When arsenic occupying an indium lattice site near the interface of HfO2 on In-terminated InAs(001) (0.1 Å into the amorphous HfO2 from interface 2, the lower cation-terminated (001) face of InAs against HfO2, at a site bonded to 2 As + 3 O) is calculated with HSE (remark: one site in one model), the net spin moment of the cell at charge 0 is 0.00 Bohr magnetons, the distance from the As atom to its nearest bonded neighbor, O, in the 0 charge state is 1.796 Å and the IAO charge of the As atom, charge state 0 is 1.01 e.

We ran r²SCAN with HSE06 band edges on Ta on Ga's site in luzonite Ga3AlAs4 (P-43m) (an ordered alloy) (remark: a charge may not be stable) and found that its highest thermodynamically stable charge state is 2 e.

When an ordered monolayer of the phosphonic acid C12H11O3P (R-PO(OH)2 → RPO3H* + ½ H2, R = biphenyl-4-yl) on Ni(111) (clean surface) (3.21 molecules per nm², 1 per cell) is calculated with BEEF-vdW on rev-vdW-DF2 geometries (remark: this kind of calculation missed its lab check; such changes were mostly too negative), the work function difference (coated minus uncoated) is -1.07 eV.

When the surface reaction SiFI3(a) → SiI3(a) + F(a) on the Si termination of HfSi(210) (unit cell axes b < c < a) is calculated with harmonic transition-state theory on r²SCAN+rVV10//rev-vdW-DF2 (remark: the same calculation in rev-vdW-DF2 missed its lab check on barriers; an adsorbate has partly split; it probably has a faster way to split), the 200 °C forward rate constant, log10(k/s⁻¹) is -3.1, the 300 °C forward rate constant, log10(k/s⁻¹) is -0.4, the 400 °C forward rate constant, log10(k/s⁻¹) is 1.5 and the log10(k_rev/s⁻¹) at 300 °C, per site at unit coverages is -5.2.

When Ag on Al's site in Al7BN8 (Cm) (an ordered alloy, on the 4b site with 4 N neighbours at a mean 1.90 Å) is calculated with r²SCAN (remark: this charge state isn't settled), the closest silver–nitrogen distance, charge state +1 is 2.11 Å, the magnitude of the Ag displacement from its lattice site for defect charge +1 is 0.09 Å, the closest silver–nitrogen distance, charge state 0 is 2.11 Å and the magnitude of the Ag displacement from its lattice site for defect charge 0 is 0.23 Å.

When the reaction Y* + F* + Sn(acac)2(g) → Y(acac)* + SnF(acac)(g) at the added Y atom (originally bonded to 6 F) on YF3(010) with an extra YF3 formula unit (1.66 nm² cell) is calculated with ωB97M-V//r²SCAN+rVV10 (remark: not checked against measurements), the reaction energy ΔE for taking up the ligand is -0.70 eV.

When Cl migration by the interstitial mechanism in NbC (Fm-3m) (at rest Cl takes a site of C and pushes that atom out) is calculated with PBEsol + harmonic transition-state theory on rescaled r²SCAN geometries and vibrations (remark: not checked against measurements; the small cell strains the interstitial, raising its energy; the small cell strains the saddle, raising its energy; a lower path may have been missed; most of the impurity would be trapped at vacancies, so a measured diffusivity would be lower; reaching this path from the most stable site may cost more), the log₁₀[D(100 °C)/(m² s⁻¹)] is -62.7, the log₁₀[D(400 °C)/(m² s⁻¹)] is -38.3, the log₁₀[D(800 °C)/(m² s⁻¹)] is -27.0, the Arrhenius activation energy Ea of diffusion at 400 °C is 4.05 eV and the log10 of the diffusion pre-exponential factor D0 (m²/s) at 400 °C is -7.9.

When a vanadium-for-Ga substitution in monoclinic indium gallium zinc oxide (P2/m, monoclinic) (Ga and Zn ordered in rows, charge 0, spin 1, about Cs symmetry, nucleus: Ga with 5 O at 1.87 to 2.15 Å, 3.09 Å from the atom with the most spin) is calculated with r²SCAN on HSE06 geometries (remark: the isotropic part lacks core polarization; in a test radical the isotropic part was over 25% off the all-electron value), the A_iso(⁶⁹Ga) is 75.2 MHz and the anisotropic part (A∥ − a_iso)/2 of the ⁶⁹Ga hyperfine interaction is 1.17 MHz.

We ran LDA on r²SCAN+rVV10 geometries on the Al_Hf–V_O complex at the head-to-tail 90° (011) domain wall in orthorhombic Pca21 HfO2 (a twin that exchanges b and c, by the operation (a,c,b), charge +1, defect at (0.5, 0, 0.5) and (0.25, -0.25, 0.75) of the non-polar parent's cell, 3-fold O site, one defect per 74 Å² of wall) (remark: not checked against measurements; the periodic cell distorts the wall's potential step; uncorrected for its images' field, which can attract the wall) and found that its energy difference between the two domains (absolute value) is 0.957 eV.

When Y on Al's site at the threading edge (a-type) dislocation in AlN (P63mc) (Burgers vector 1/3⟨11-20⟩, line along [0001], glide plane (1-100), core structure: 4 ring, one defect per 10.0 Å of line) is calculated with r²SCAN, the distance between Y and its closest neighboring atom at the core, charge 0 is 2.32 Å, the Löwdin atomic charge of Y at the dislocation core (defect charge state 0) is 1.16 e, the core-centre distance of the minimum-energy site, charge 0 is 0.4 Å and the excess Voronoi volume of its most stable site in the clean dislocation core, for charge state 0 is 8.5 %.

When the Cl_O defect in a-In-Ga-O (In/Ga = 1/5) (at an O site originally bonded to Ga at 1.87 Å, Ga at 1.91 Å, Ga at 1.92 Å) is calculated with HSE06 (relaxed in HSE06) (remark: a learned potential made the glass; not checked against measurements; one site in one model; one of its charges may have a lower form; includes a lasting rearrangement of the glass), the (+1/−1) thermodynamic transition level below the conduction band edge is -1.01 eV.

When the gas-phase protolysis WH2Cp2 + H2O2 → WH(OOH)Cp2 + H2 is calculated with ωB97M-V//ωB97X-D3(BJ), the Eckart tunneling correction factor for the highest transition state at 100 °C is 1.7, the Eckart tunneling correction factor for the highest transition state at 200 °C is 1.4, the Eckart tunneling correction factor for the highest transition state at 300 °C is 1.2 and the Eckart tunneling correction factor for the highest transition state at 400 °C is 1.2.

When a surface In atom (bonded to 5 O, and to O of the adsorbate; 1.5 Å below the adsorbate-free surface's top heavy atom; one of 2 alike) beside reacted HCOOH (split into CHO2 (on In) and H (on O)) on fluorinated bixbyite In2O3(111) at a bridging F coverage of 3.4 nm⁻² (coverage 0.56 per nm²) is calculated with r²SCAN+rVV10 (remark: other products may be lower), the shortest In–O bond is 2.11 Å, the distance from In to its farthest bonded O neighbor is 2.30 Å and the surface–adsorbate In–O bond length is 2.21 Å.

When the C–Ga complex (C_As–Ga_As) in zinc-blende gallium(III) arsenide (charge 0, spin 1/2, about Cs symmetry) is calculated with DD-PBE0 on HSE06 geometries (remark: probably depends on the cell's size), the sum of As atomic spin populations is 0.44 electrons, the sum of C atomic spin populations is 0.00 electrons and the sum of Ga atomic spin populations is 0.56 electrons.

We ran rev-vdW-DF2 on EtOH adsorbed on bare tetragonal W2N(001), of the β-Mo2N type (coverage 0.68 per nm², intact) (remark: the surface is metastable, as it has a lower form) and found that its closest bonding distance of adsorbate O to surface W is 2.20 Å.

We ran HSE06-D3(BJ)//r²SCAN+rVV10 on the ligand transfer F* + SiCl(CH3)3 → Cl* + SiF(CH3)3, which hands Cl to a top Hf atom (originally bonded to 5 F and 1 O) on amorphous HfO2 (6.7 F nm⁻²) (1.19 nm² cell) (remark: r2SCAN+rVV10 missed its lab check on barriers; one patch of a glass that a learned potential made; the barrier may be largely the molecule's release from another site; the surface is metastable, as it has a lower form) and found that its activation energy from the adsorbed state is 1.12 eV, its transition-state energy relative to the separated reactants is 0.14 eV and its ETS − E_products(ads) is 0.98 eV.

We ran GGA-PBEsol on diffusion of the pair of substitutional Ge and a vacancy on Al sites in bulk Al3Sc (remark: the same calculation in r2SCAN missed its lab check) and found that its Em is 1.15 eV.

When C2H5 adsorbed on Ru(0001) precovered with 1.9 (EtCp) per nm² (1.59 nm² cell) is calculated with rev-vdW-DF2 (remark: this method missed its lab check on clean surfaces), the ΔE_form (ref. CH4(g) and H2(g)) is 1.10 eV.

When a Ga atom (bonded to 4 O; 3.85 Å from the defect) at an O vacancy (charge +2; the missing O was bonded to 2 In and 1 Ga; nearest metals In at 2.5 Å, Ga at 2.6 Å, In at 2.6 Å, In at 3.2 Å and In at 3.5 Å) in amorphous In-Ga-Zn oxide (In:Ga:Zn = 4:1:1) is calculated with r²SCAN (remark: such values missed their lab check; a learned potential made the glass), the NQCC C_Q for Ga-71 is 15.2 MHz and the electric-field-gradient (EFG) asymmetry η is 0.64.

When a Si dangling bond (backed by three Si, a centre of the Pb family) near the interface of SiO2/Si(001) interface (model 3) (0.9 Å into the Si from interface 1, total charge 0, reaction: Si-H + HF → Si-F + H2) is calculated with HSE (remark: one path at one site in one model; the products have a lower arrangement; not checked against measurements), the ΔE of the final state (reference: passivated site alone at q = 0 and free HF) is -0.45 eV.

When the aqueous equilibrium [Zr(OH)4(H2O)2] + H3P2O7⁻ + H⁺ ⇌ [Zr(P2O7)(H2O)6] (ligand, in any protonation state: pyrophosphate) is calculated with ωB97M-V/C-PCM//B3LYP-D4 with no outer waters and a literature proton hydration energy (remark: not checked against measurements, and ωB97M-V/SMD's mean absolute error on binding constants is 9.3 log units), the log10 equilibrium constant (25 °C) is 10.0.

We ran rev-vdW-DF2 on the band of the bend of SiH bonded to three C (8 modes per cell) at the reacting site after the step Si-H* + Hf(NMe2)4 → Si-Hf(NMe2)3* + HNMe2 on H-terminated 4H-SiC(0001) (one H per surface Si atom) (1.0 nm² cell) (remark: the product may have lower forms; less sure, as it couples to atoms that were held) and found that its harmonic vibrational frequency (intensity-weighted average) is 753 cm^-1.

We ran HSE06-D3//r²SCAN+rVV10 on acetic acid adsorbed on α-cristobalite SiO2(101) with 4.9 Si-H per nm² (coverage 0.61 per nm², reacted: C2H5O2 (with H from the surface, on Si)) (remark: not checked against measurements; other products may be lower) and found that its ΔE_ads, reactive, from the gas phase (exothermic < 0) is -1.51 eV.

When Y on Zr's site next to Y on Zr's site in ZrSiO4 (I41/amd) (charge -1, spin 1/2, about Cs symmetry, nucleus: Y with 8 O at 2.17 to 2.39 Å, part of the defect, 2.34 Å from the atom with the most spin) is calculated with PBEsol on HSE06 geometries (remark: the isotropic part lacks core polarization), the ⁸⁹Y Fermi contact coupling a_iso is 2.41 MHz and the axial component b of the ⁸⁹Y hyperfine tensor (where A∥ = a + 2b) is 0.05 MHz.

We ran ωB97M-V with measured sublimation enthalpies and rev-vdW-DF2's formation energy of the solid on the reaction Ni(iPr-amd)2(g) + Al(CH3)3(g) → NiAl(s) + HiPr-amd(g) + CH3CHCH2(g) + 5/3 CH3CCH(g) + CH3CN(g) + HCN(g) + 25/6 H2(g) (HiPr-amd: N,N'-diisopropylacetamidine, iPr-amd: N,N'-diisopropylacetamidinate) (remark: this method missed its lab check) and found that its reaction enthalpy at 298 K is 4.95 eV.

We ran harmonic transition-state theory on rev-vdW-DF2 on the reaction MoO2(acac)2* → MoO2(acac)* + acac* on Mo(110) precovered with 9.1 CO per nm² (1.75 nm² cell, acac: acetylacetonate) (remark: this method missed its lab check on clean surfaces' barriers; DFT didn't follow the whole path; may be too fast, as any rise to the separated fragments isn't counted) and found that its 200 °C forward rate constant, log10(k/s⁻¹) is -1.2, its 300 °C forward rate constant, log10(k/s⁻¹) is 1.4, its 400 °C forward rate constant, log10(k/s⁻¹) is 3.2 and its log10 of the probability of reaction per impinging gas molecule at 300 °C, provided the layer does not block it is 0.0.

We ran ωB97X-D3(BJ) on the gas-phase protolysis Al(CH3)(OH)Cl + H2O → Al(OH)2Cl + CH4 and found that its reaction entropy ΔSr (298 K, 1 bar) is -18.8 J/(mol K) and its vibrational zero-point term in ΔrH is 3.8 kJ mol⁻¹.

When a hydroxyl's O at interstitial H (charge +1) in In-Ga-O in the amorphous phase (In:Ga at. ratio 2:1) is calculated with r²SCAN with half a core hole (remark: such values missed their lab check; a learned potential made the glass; some sites include a lasting rearrangement of the glass), the O K-edge onset for O bonded to 3 In (σ = 0.25 Mb, 1 eV broadening, calibrated to expt. ZnO peak, avg. of 11 sites) is 533.28 eV, the onset energy of oxygen K-shell absorption (0.25 Mb crossing, 1 eV spectral broadening, calibrated with the measured ZnO peak, average of the 3 atoms with bonds to 1 In and 1 Ga) is 533.53 eV, the onset energy of oxygen K-shell absorption (0.25 Mb crossing, 1 eV spectral broadening, calibrated with the measured ZnO peak, average of the 7 atoms with bonds to 1 In and 2 Ga) is 534.02 eV, the O K-edge NEXAFS centroid position (528 to 548 eV, broadened by 1 eV, energy axis calibrated on the experimental ZnO peak, mean of 33 absorbing sites) is 540.08 eV, the O K-edge absorption centroid (528–548 eV, 1 eV broadening, calibrated to the measured ZnO peak, minimum over 33 sites) is 539.40 eV and the centroid energy Ec of the O K-edge X-ray absorption spectrum (integration window 528–548 eV, 1 eV broadening, measured ZnO peak as energy calibrant, largest value for 33 sites) is 540.77 eV.

When a C atom (in CF2; bonded to 2 F, and to 2 Ta of the surface) of reacted CF3 (split into CF2 (on Ta) and F (on Ta)) on uncovered, distorted (100) face of TaN in its cubic phase (coverage 0.65 per nm²) is calculated with RPBE ΔSCF on r²SCAN+rVV10 geometries (remark: not checked against measurements; the thin slab distorts; the surface is metastable, as it has a lower form; the slab is probably too thin, so it may be 0.4 eV off; other products may be lower), the XPS chemical shift of C 1s vs. C bonded to 4 H in CH4(g) (adsorbate-free surface work function added) is -1.76 eV.

When monoclinic (P21/c) ZrO2 with Sc on 12.5% of the cation sites and W on 6.25% of the cation sites (stress-free, one quasi-random Zr26Sc4W2O64 cell) is calculated with HSE (remark: not checked against measurements), the short lattice constant of the pseudocubic cell is 5.128 Å, the intermediate axis length of the pseudocubic unit cell is 5.174 Å and the longest pseudocubic lattice parameter is 5.307 Å.

We ran r²SCAN molecular dynamics on the recoil ejection of Ga(OH) from the surface of (10-10) surface of GaN with one OH bonded to each surface Ga and one H bonded to each surface N (kick along the outward normal to the group Ga(OH) as a whole, which has 3 Ga-N bonds to the surface and whose Ga lies 2.15 Å below the highest atom, 0.99 nm² cell at 0 K, one trajectory after a recoil of 12.06 eV) and found that its spin magnetic moment within the atom-centered spheres of the Ga(OH) at 10.3 fs into the trajectory is 0.00 Bohr magnetons, its spin magnetic moment within the atom-centered spheres of the Ga(OH) at 20.8 fs into the trajectory is 0.00 Bohr magnetons, its spin magnetic moment within the atom-centered spheres of the Ga(OH) at 34.3 fs into the trajectory is 0.00 Bohr magnetons, its spin magnetic moment within the atom-centered spheres of the Ga(OH) at 50.8 fs into the trajectory is 0.00 Bohr magnetons, its spin magnetic moment within the atom-centered spheres of the Ga(OH) at 73.3 fs into the trajectory is 0.21 Bohr magnetons and its spin magnetic moment within the atom-centered spheres of the Ga(OH) at 103.3 fs into the trajectory is 0.33 Bohr magnetons.

When an H atom (neighbours Zn at 1.63 Å (which has 3 O), Zn at 1.75 Å (3 O); nearest O at 2.62 and 2.75 Å) at an O vacancy holding one H (charge 0; as H on metal; the missing O was bonded to 1 In and 3 Zn; nearest metals Zn at 2.0 Å, Zn at 2.3 Å, Zn at 2.3 Å, In at 2.4 Å and Zn at 2.7 Å) in amorphous In-Zn oxide (In:Zn = 1:2) is calculated with r²SCAN (remark: a learned potential made the glass; it may ionize in a larger cell; this form is never the stable one in HSE06), the s-like net spin within the atom's PAW radius is 0.008 electrons.